DFT results

Na2Mn3O7 (P-1, #2) | HSE06 | ΔEf: -1.76 eV/atom
Mg8Cd8O15S (P1, #1) | r2SCANh | calculated band gap with SOC: 2.63 eV | ρ_calc: 6.13 g/cm^3 | energy above the convex hull of competing phases: 133 meV/atom
ZnBe3Se4 (I-42m, #121) | HSE06 | calculated energy gap: 3.53 eV
wurtzite-derived cadmium germanium nitride | HSE06 with spin-orbit coupling where it matters, over all directions | average electron effective mass: 0.19 m0